Relaxed structures from a DFT study of MoO2Cl2 adsorbed on fluorinated bixbyite Y2O3(111), with 9.3 F per nm²

They can include metastable forms and reference structures, such as a clean host or a free molecule. Learned potentials proposed many of the starting structures, and made any amorphous part.

A slab (Cl2F18MoO65Y48), relaxed in r2SCAN+rVV10 with the first 40 atoms held:
134
Lattice="14.9658 0 0 -7.4829 12.9608 0 0 0 29" pbc="T T F"
O -0.028 6.558 5
O -1.793 9.699 5
O 1.81 9.658 5.001
O 3.585 6.307 5.317
O -3.818 6.697 5.316
O 0.222 12.912 5.317
O 9.199 3.11 5.449
O 7.665 6.412 5.45
O 10.955 0.029 5.457
O 5.573 3.434 5.451
O 2.027 3.454 5.459
O 9.457 9.473 5.458
Y 7.277 2.026 5.811
Y 9.565 5.29 5.811
Y 5.596 5.64 5.811
Y -0.003 8.639 5.75
Y -1.866 5.791 5.893
Y 3.393 8.45 5.894
Y -1.538 11.675 5.894
Y 11.103 2.109 6.04
Y 3.754 2.286 6.041
Y 1.62 5.535 6.039
Y 7.582 8.562 6.041
Y -3.504 8.785 6.039
Y 1.873 11.597 6.039
Y 0.318 2.337 6.259
Y -5.621 11.512 6.259
Y 5.294 12.068 6.259
O 1.976 0.774 6.368
O 13.301 1.325 6.368
O 7.161 10.857 6.368
O 5.379 0.816 6.641
O 11.563 4.25 6.64
O 5.496 7.889 6.642
O -0.355 4.382 6.806
O 3.86 10.463 6.805
O -3.515 11.072 6.805
O -1.696 7.598 7.076
O 1.743 7.694 7.076
O -0.058 10.624 7.076
O 7.545 2.279 7.987
O 5.662 5.304 7.971
O 9.225 5.396 7.976
O 11.062 1.894 8.206
O 3.566 2.446 8.214
O 7.795 8.616 8.2
O -4.033 8.658 8.349
O 2.051 12.117 8.328
O 0.313 2.217 8.428
O 1.973 5.154 8.356
O -5.741 11.553 8.413
O 5.403 12.141 8.418
Y 2.062 0.87 8.845
Y 11.023 4.19 8.824
Y 5.812 7.441 8.817
Y 7.198 10.723 8.815
Y 5.592 1.317 8.92
Y 13.169 1.357 8.853
Y 0.019 4.36 9.024
Y -3.709 10.764 8.997
Y 3.692 10.808 9.007
Y 9.134 1.178 9.128
Y 7.475 4.311 9.148
Y 3.928 4.46 9.137
Y 9.365 7.304 9.118
Y 1.853 7.308 9.201
Y -2.095 7.709 9.194
Y 0.246 10.919 9.185
O 5.45 9.505 9.643
O -3.535 12.908 9.62
F 7.479 12.954 9.636
O 7.269 0.032 9.738
O -1.981 3.482 9.678
O -0.19 6.528 9.719
O 1.934 9.547 9.704
O -1.723 9.86 9.686
O 11.295 6.244 9.813
O 3.906 6.659 9.828
O 5.666 3.295 9.9
O 9.331 3.301 9.936
O 7.426 6.418 9.942
O 7.617 10.691 11.109
O 12.973 1.012 11.178
O 1.859 1.198 11.206
O -3.922 10.695 11.318
O 3.788 11.049 11.317
O 9.464 0.924 11.392
O 0.16 4.165 11.378
O 3.531 4.251 11.404
O 9.381 7.727 11.355
O 5.587 1.128 11.504
O 1.823 7.493 11.493
O -1.953 7.688 11.496
O 0.114 10.847 11.505
F 11.166 4.311 11.582
F 5.662 7.55 11.589
O 7.467 4.293 11.657
Y 3.745 0.027 11.822
Y -1.823 3.208 11.85
Y 5.62 9.794 11.797
Y -7.461 12.927 11.807
Y -1.832 9.811 11.936
Y 7.429 0.023 11.965
Y 5.54 3.227 12.047
Y 3.639 6.422 12.02
Y -0.062 6.488 11.958
Y -3.741 6.587 12.01
Y 1.93 9.722 11.957
Y 9.275 3.135 12.07
Y 7.555 6.424 12.075
Y 9.326 9.747 12.249
Y 11.298 0.024 12.408
Y 1.832 3.178 12.453
F -1.888 5.375 12.822
F 3.833 8.714 12.887
F 5.867 11.73 12.915
F 11.193 2.258 12.987
F -0.004 8.655 13.023
F -1.989 11.854 12.975
F -5.735 11.966 13.018
O -0.197 1.86 13.111
F 7.584 2.032 13.142
F 3.72 2.064 13.118
F 5.491 5.465 13.053
F 9.43 5.516 13.064
F 7.419 8.697 13.078
F 1.835 5.442 13.154
F -3.844 8.656 13.219
F 2.054 11.795 13.258
O 12.774 0.73 14.459
O -1.832 3.387 14.731
Mo -0.99 1.923 14.822
Cl 1.388 2.951 15.169
Cl -0.643 1.29 16.999

A slab (Cl2F18MoO65Y48), relaxed in r2SCAN+rVV10 with the first 40 atoms held:
134
Lattice="14.9658 0 0 -7.4829 12.9608 0 0 0 29" pbc="T T F"
O -0.028 6.558 5
O -1.793 9.699 5
O 1.81 9.658 5.001
O 3.585 6.307 5.317
O -3.818 6.697 5.316
O 0.222 12.912 5.317
O 9.199 3.11 5.449
O 7.665 6.412 5.45
O 10.955 0.029 5.457
O 5.573 3.434 5.451
O 2.027 3.454 5.459
O 9.457 9.473 5.458
Y 7.277 2.026 5.811
Y 9.565 5.29 5.811
Y 5.596 5.64 5.811
Y -0.003 8.639 5.75
Y -1.866 5.791 5.893
Y 3.393 8.45 5.894
Y -1.538 11.675 5.894
Y 11.103 2.109 6.04
Y 3.754 2.286 6.041
Y 1.62 5.535 6.039
Y 7.582 8.562 6.041
Y -3.504 8.785 6.039
Y 1.873 11.597 6.039
Y 0.318 2.337 6.259
Y -5.621 11.512 6.259
Y 5.294 12.068 6.259
O 1.976 0.774 6.368
O 13.301 1.325 6.368
O 7.161 10.857 6.368
O 5.379 0.816 6.641
O 11.563 4.25 6.64
O 5.496 7.889 6.642
O -0.355 4.382 6.806
O 3.86 10.463 6.805
O -3.515 11.072 6.805
O -1.696 7.598 7.076
O 1.743 7.694 7.076
O -0.058 10.624 7.076
O 7.545 2.279 7.988
O 5.662 5.304 7.971
O 9.224 5.396 7.976
O 11.062 1.894 8.206
O 3.566 2.446 8.214
O 7.795 8.616 8.2
O -4.033 8.658 8.349
O 2.051 12.117 8.328
O 0.313 2.216 8.428
O 1.973 5.154 8.356
O -5.741 11.553 8.413
O 5.403 12.141 8.418
Y 2.062 0.869 8.845
Y 11.023 4.19 8.824
Y 5.812 7.44 8.816
Y 7.198 10.723 8.815
Y 5.592 1.317 8.92
Y 13.169 1.357 8.854
Y 0.019 4.359 9.024
Y -3.71 10.764 8.997
Y 3.692 10.807 9.007
Y 9.134 1.178 9.128
Y 7.475 4.311 9.148
Y 3.928 4.46 9.137
Y 9.365 7.303 9.118
Y 1.853 7.308 9.201
Y -2.095 7.709 9.194
Y 0.246 10.919 9.185
O 5.45 9.505 9.643
O -3.535 12.908 9.62
F 7.479 12.954 9.636
O 7.268 0.031 9.738
O -1.981 3.482 9.678
O -0.19 6.528 9.719
O 1.934 9.547 9.704
O -1.723 9.86 9.686
O 11.295 6.243 9.813
O 3.906 6.659 9.828
O 5.666 3.295 9.9
O 9.331 3.301 9.936
O 7.426 6.418 9.942
O 7.617 10.691 11.109
O 12.973 1.012 11.178
O 1.859 1.197 11.207
O -3.922 10.695 11.318
O 3.789 11.048 11.317
O 9.463 0.923 11.392
O 0.16 4.164 11.378
O 3.53 4.25 11.404
O 9.381 7.726 11.356
O 5.586 1.128 11.505
O 1.823 7.493 11.493
O -1.953 7.687 11.496
O 0.114 10.847 11.505
F 11.166 4.311 11.583
F 5.662 7.549 11.589
O 7.467 4.293 11.657
Y 3.744 0.027 11.822
Y 5.62 9.794 11.797
Y -7.461 12.927 11.807
Y -1.823 3.208 11.851
Y -1.832 9.811 11.936
Y 7.429 0.023 11.965
Y 5.54 3.227 12.047
Y 3.639 6.422 12.021
Y -0.062 6.488 11.957
Y -3.741 6.586 12.01
Y 1.93 9.721 11.957
Y 9.274 3.134 12.071
Y 7.555 6.424 12.075
Y 9.326 9.747 12.249
Y 11.298 0.024 12.408
Y 1.832 3.178 12.453
F -1.888 5.376 12.822
F 3.833 8.714 12.887
F 5.867 11.73 12.915
F 11.192 2.256 12.988
F -0.004 8.655 13.023
F -1.989 11.854 12.975
F -5.734 11.965 13.018
O -0.197 1.859 13.112
F 7.583 2.032 13.142
F 3.72 2.063 13.118
F 5.491 5.464 13.053
F 9.43 5.516 13.065
F 7.419 8.697 13.078
F 1.835 5.442 13.154
F -3.844 8.656 13.219
F 2.054 11.794 13.258
O 12.774 0.73 14.46
O -1.835 3.388 14.724
Mo -0.992 1.924 14.822
Cl 1.386 2.951 15.169
Cl -0.653 1.302 17.004

A slab (Cl2F18MoO65Y48), relaxed in r2SCAN+rVV10 with the first 40 atoms held:
134
Lattice="14.9658 0 0 -7.4829 12.9608 0 0 0 29" pbc="T T F"
O -0.028 6.558 5
O -1.793 9.699 5
O 1.81 9.658 5.001
O 3.585 6.307 5.317
O -3.818 6.697 5.316
O 0.222 12.912 5.317
O 9.199 3.11 5.449
O 7.665 6.412 5.45
O 10.955 0.029 5.457
O 5.573 3.434 5.451
O 2.027 3.454 5.459
O 9.457 9.473 5.458
Y 7.277 2.026 5.811
Y 9.565 5.29 5.811
Y 5.596 5.64 5.811
Y -0.003 8.639 5.75
Y -1.866 5.791 5.893
Y 3.393 8.45 5.894
Y -1.538 11.675 5.894
Y 11.103 2.109 6.04
Y 3.754 2.286 6.041
Y 1.62 5.535 6.039
Y 7.582 8.562 6.041
Y -3.504 8.785 6.039
Y 1.873 11.597 6.039
Y 0.318 2.337 6.259
Y -5.621 11.512 6.259
Y 5.294 12.068 6.259
O 1.976 0.774 6.368
O 13.301 1.325 6.368
O 7.161 10.857 6.368
O 5.379 0.816 6.641
O 11.563 4.25 6.64
O 5.496 7.889 6.642
O -0.355 4.382 6.806
O 3.86 10.463 6.805
O -3.515 11.072 6.805
O -1.696 7.598 7.076
O 1.743 7.694 7.076
O -0.058 10.624 7.076
O 7.542 2.278 7.989
O 5.659 5.305 7.973
O 9.222 5.398 7.975
O 11.058 1.893 8.204
O 3.565 2.445 8.216
O 7.793 8.618 8.201
O -4.032 8.659 8.348
O 2.051 12.119 8.33
O 0.316 2.213 8.425
O 1.977 5.156 8.352
O -5.739 11.552 8.415
O 5.407 12.138 8.416
Y 2.062 0.869 8.848
Y 13.171 1.351 8.84
Y 11.019 4.192 8.821
Y 5.81 7.444 8.818
Y 7.199 10.723 8.819
Y 5.591 1.317 8.922
Y 0.026 4.361 9.017
Y -3.706 10.761 8.999
Y 3.692 10.811 9.011
Y 9.132 1.181 9.132
Y 7.47 4.314 9.149
Y 3.926 4.46 9.141
Y 9.366 7.305 9.118
Y 1.852 7.31 9.202
Y -2.091 7.704 9.194
Y 0.246 10.92 9.188
O -1.976 3.477 9.65
O 5.449 9.509 9.65
O -3.538 12.909 9.629
F 7.482 12.953 9.643
O 7.27 0.034 9.746
O -0.189 6.526 9.717
O 1.935 9.55 9.706
O -1.717 9.849 9.689
O 11.296 6.249 9.805
O 3.904 6.661 9.83
O 5.662 3.292 9.904
O 9.325 3.305 9.932
O 7.424 6.422 9.943
O 7.616 10.695 11.118
O 12.964 1.003 11.159
O 1.845 1.207 11.219
O -3.911 10.676 11.31
O 3.783 11.056 11.325
O 9.47 0.942 11.402
O 0.16 4.17 11.362
O 3.525 4.253 11.409
O 9.386 7.717 11.36
O 5.586 1.128 11.521
F 11.171 4.323 11.535
O 1.815 7.493 11.493
O -1.947 7.659 11.511
O 0.111 10.846 11.505
F 5.66 7.554 11.591
O 7.461 4.297 11.655
Y 3.742 0.022 11.829
Y -1.828 3.188 11.804
Y 5.618 9.802 11.804
Y -7.453 12.925 11.815
Y -1.829 9.799 11.939
Y 7.434 0.024 11.975
Y 3.637 6.426 12.021
Y -0.06 6.471 11.962
Y -3.743 6.577 12.007
Y 1.927 9.724 11.959
Y 9.274 3.149 12.068
Y 5.534 3.227 12.052
Y 7.552 6.427 12.074
Y 9.334 9.745 12.253
Y 11.297 0.04 12.416
Y 1.818 3.188 12.463
F -1.886 5.299 12.89
F 3.828 8.715 12.888
F 5.857 11.743 12.916
F 11.227 2.33 12.979
F -0.005 8.655 13.026
F -1.99 11.843 12.973
F -5.684 11.965 12.967
O -0.291 1.912 13.116
F 7.59 2.041 13.145
F 3.703 2.068 13.125
F 1.83 5.454 13.15
F 5.488 5.468 13.054
F 9.437 5.495 13.06
F 7.423 8.691 13.074
F -3.839 8.646 13.219
F 2.033 11.814 13.25
O 12.661 0.774 14.432
Mo -0.748 1.401 14.878
O 0.164 0.03 15.221
Cl 1.277 3.073 15.155
Cl 13.531 2.47 16.785
